Crystal  Theory  Remark  Result
(325̄1) TB in hcp-Zr  r2SCAN + Landauer transport  this method missed its lab check  specific resistance 2.14 fΩ m²; mean electron reflection probability 51.1 %; Landauer conductance per area 0.2387 ×10¹⁵ S/m²
Σ19 (116)[1-10] symmetric tilt grain boundary in fcc Rh  PBEsol + Landauer transport  the same calculation in r2SCAN missed its lab check  specific resistance 0.415 fΩ m²